Simulation summary

Ca₂EuMg₂ in P4₂/mnm, No. 136; DFT-PBE; cell volume per atom 34.8 Å3/atom